Cd5ZnS4Te2 (space group P3m1)
functional: HSE06
computed largest energy gap near the Fermi level: 0.658 eV
computed gap between the highest occupied and lowest unoccupied levels: 0.658 eV